DFT results

crystal	space group	theory	result
Cl$_{6}$Cs$_{2}$Mn	No. 225	DFT (PBE)	average volume per atom 32.3 Å³/atom
Cs$_{2}$Hf$_{4}$O$_{9}$	No. 11	r2SCANh	magnetic moment per atom 0.00 Bohr magnetons per atom